Ba₄Ti₃O₁₀ in Fmm2, no. 42, barium vacancy defect, growth environment most conducive to this defect, lattice site 8c (0, 0.2, 0.0) by r2SCAN with HSE06 band edges (remark: further charges may be stable) => formation energy with Fermi level at valence band top (charge +2) 2.40 eV, formation energy with Fermi level at valence band top (charge 0) 3.69 eV, formation energy with Fermi level at valence band top (charge -2) 5.02 eV
chalcopyrite MgSnAs₂, tin on the arsenic site, in the growth limit that most favours this defect by r2SCAN+rVV10 with HSE06 band edges => formation energy with Fermi level at valence band top (charge +2) 1.54 eV, formation energy with Fermi level at valence band top (charge +1) 1.32 eV, formation energy with Fermi level at valence band top (charge 0) 1.50 eV, formation energy with Fermi level at valence band top (charge -1) 2.37 eV
galena (PbS) in Fm-3m, Bi on Pb's site, in the growth that favours it most by r2SCAN+rVV10 with HSE06 band edges (remark: further charges may be stable) => formation energy with Fermi level at valence band top (charge +1) -0.39 eV, formation energy with Fermi level at valence band top (charge 0) 0.41 eV
AlSnSbO₆ in P3̄1c, no. 163, silicon-for-aluminum substitution, in the growth limit that most favours this defect by r2SCAN with HSE06 band edges (remark: further charges may be stable) => formation energy with Fermi level at valence band top (charge +1) -1.98 eV, formation energy with Fermi level at valence band top (charge 0) 1.56 eV